Calculated properties

- Nb2Fe (P-3m1), (0001) surface: r²SCAN E_surf 2.4 J m⁻²
- HfVPd6 (Fm-3m), (111) surface: r²SCAN E_surf 1.8 J m⁻²
- Ca2C (P42/mnm), (201) surface: r²SCAN E_surf 0.3 J m⁻²
- Ti2MnCo intermetallic (Fm-3m, cubic), (110) surface plane: r²SCAN E_surf 2.3 J m⁻²